First-principles data

DFT-r2SCAN predicts that a neutral Ge vacancy (site 3 of 3) in SiGe (C2) (30-atom cell) has an average outward displacement of the defect's nearest neighbors of -0.264 Å and a greatest distance moved by any host atom of 0.383 Å.